First-principles data

Crystal, Symmetry, Case, Theory, Result
Ta5AlSb2, "I4/mcm, No. 140", (211) facet, r²SCAN+rVV10, electron work function 4.02 eV
MgBi2, "Pnnm, No. 58", -, r²SCAN+rVV10, calculated density 8.29 g/cm³; energy relative to the most stable decomposition products 66 meV per atom; E_coh 2.40 eV atom⁻¹; DOS(EF) 0.37 per eV per atom
MoSCl, "F-43m, No. 216", -, r²SCAN+rVV10, bulk elastic modulus 70 GPa
PbRh2O4, "P21/m, No. 11", -, r²SCAN, calculated density 8.28 g/cm³; energy relative to the most stable decomposition products 56 meV per atom; E_coh 4.55 eV atom⁻¹